Calculations on AgGeP (R3m, No. 160) with PBEsol on HSE06 bands+SOC (remark: doubtful) yield a 300 K electron mobility averaged over x, y and z of 1558 cm2/V·s, an ab-plane electron mobility μ_e at T = 300 K of 1559 cm2/V·s and a c-axis component of the electron mobility tensor at 300 K of 1555 cm2/V·s.
Calculations on LiS8 (C2, No. 5) with PBEsol yield a formation energy of -0.13 eV atom⁻¹.
Calculations on tetragonal WBaO4 (initial structure: C2/c) with r²SCAN yield a cell volume per atom of 16.9 Å^3/atom.
With r2SCAN+D3(BJ)-ATM, we obtain for Pt3S8 (R-3) a formation energy of -0.28 eV atom⁻¹.
With EV93, we obtain for SnMgBr6 (R-3, No. 148) (+1.5% biaxial strain parallel to (0001)) a mean clamped-ion dielectric constant of 4.359 and a mean long-wavelength refractive index of 2.088.
With PBEsol, we obtain for Ba3Ga3Ge2SbO14 (P321) an ε_s of 11.8.
Calculations on IrHfLiGe (F-43m, No. 216) with r²SCAN yield a cell volume per atom of 15.0 Å^3/atom.
Calculations on Cs3HF2 (P-3m1, No. 164) with r²SCAN (remark: doubtful) yield an orientationally averaged effective hole mass (harmonic average) of 8.958 m_e.
Calculations on CaBa2S3 (Immm, No. 71) (constrained to the Ba2SrS3 lattice) with HSE06 yield a calculated E_g (direct) of 3.298 eV.
With r2SCAN+D3(BJ), we obtain for C2H6Zn (P21/c, No. 14) (1 GPa) a cell volume per atom of 8.6 Å^3/atom.
With rev-vdW-DF2, we obtain for HfSnS2Se2 (P-3m1) (-0.5% biaxial strain in the (0001) plane) a cell volume per atom of 23.7 Å^3/atom.
With LDA, we obtain for AlMn3Cr2 (P4/mmm, No. 123) (-1.5% biaxial strain parallel to (001)) a calculated bandgap energy of 0.00 eV.
With PBEsol, we obtain for CsKMg2SbAs (Imm2) (remark: doubtful) an ε_s of 12.8.
With PBEsol, we obtain for Mo4TaCN4 (P3m1, No. 156) a calculated bandgap energy of 0.00 eV.
With TM, we obtain for W2NbTa3C3 (P3m1, No. 156) a formation energy of -0.47 eV atom⁻¹.
With PBEsol, we obtain for GeSn9 (R3m, No. 160) (+3% biaxial strain parallel to (0001)) a lowest q = 0 optical phonon frequency ν_opt (minus sign if imaginary) of 25.01 cm⁻¹.
With PET-OMAD-S (machine-learned potential), we obtain for InRhIrTi (I-4m2, No. 119) (-1% biaxial strain parallel to (001)) a lowest q = 0 optical phonon frequency ν_opt (minus sign if imaginary) of 139.2 cm⁻¹.
With r2SCAN+D3(BJ)-ATM, we obtain for Ga2AlZn3Y6 (Immm, No. 71) (+3.6% [001] uniaxial strain, lateral dimensions fixed) a density of states within about 0.4 eV of the Fermi energy of 0.569 states/eV per atom, a strain energy of 11.88 meV/atom and a σ_uniaxial (tensile > 0) of 4.540 GPa.
With PBEsol, we obtain for Ga2In2PSb3 (P3m1, No. 156) (under uniaxial strain of -1.6% in the [0001] direction) (remark: without LO-TO splitting) a highest Γ-point phonon frequency of 307 cm⁻¹.
With r2SCAN+SOC, we obtain for monoclinic BiBaO3 (C2/m, No. 12) (+2% biaxial strain parallel to (001)) a calculated bandgap energy of 0.20 eV.
Calculations on AlAg6In (P-6m2, No. 187) with HISS yield a density of states within about 0.2 eV of the Fermi energy of 0.283 states/eV per atom.
With HSE06, we obtain for WPd3 (Fmmm) a cell volume per atom of 14.6 Å^3/atom.
As measured, unstrained InN (P63mc) has a band gap of 0.69 eV. With TM, we obtain for rocksalt InN (Fm-3m, No. 225) (under uniaxial strain of -0.5% in the [111] direction) (remark: doubtful: the gap is so narrow that the bands may be crossed or inverted) a calculated bandgap energy of 0.03 eV.
Calculations on LaSbS2F2 (Pmn21, No. 31) with LDA yield an electron effective mass of 0.53 m_e.
Calculations on InAlN2 (P-4m2, No. 115) with r2SCAN+D3(BJ) (remark: without LO-TO splitting) yield a highest Γ-point phonon frequency of 655 cm⁻¹.
With PBEsol, we obtain for Hf2OSe (P63/mmc, No. 194) a lowest q = 0 optical phonon frequency ν_opt (minus sign if imaginary) of 55.09 cm⁻¹.
With BEEF-vdW, we obtain for Mn2GeSiAs4 (I-4, No. 82) (remark: not the ground state) a cell volume per atom of 24.1 Å^3/atom.
With PBEsol, we obtain for TiWSi2 (Pmn21) a polycrystalline shear modulus in the Voigt-Reuss-Hill approximation of 103.5 GPa, an aggregate Young's modulus Y (VRH) of 262.7 GPa, a Voigt-Reuss-Hill Poisson ratio ν_VRH of 0.269, an aggregate compressional wave velocity V_P of 6.253 km/s, a speed of sound (shear waves, polycrystal) of 3.513 km/s and a θ_D from the mean sound velocity of 480.0 K.
With PET-OMat-S (machine-learned potential), we obtain for PbGe3Si2N8 (R3m) a polycrystalline shear modulus in the Voigt-Reuss-Hill approximation of 136.6 GPa, an aggregate Young's modulus Y (VRH) of 337.9 GPa, a stiffness matrix element C11 of 443.4 GPa, a stiffness matrix element C12 of 134.7 GPa, a stiffness matrix element C13 of 67.95 GPa and a stiffness matrix element C33 of 495.7 GPa.
With PBEsol, we obtain for Al3PtY3Si2 (P-62m, No. 189) a room-temperature resistivity of 50.7 micro-ohm cm.
With LDA (VWN), we obtain for ZrSiC2 (P3m1, No. 156) an electron effective mass of 0.24 m_e.
Measurements on In2O3 (R-3c) find a formation enthalpy of -925.92 kJ/mol (α, 298 K). With PBEsol, we obtain for rhombohedral In2O3 a formation energy of -1.62 eV atom⁻¹.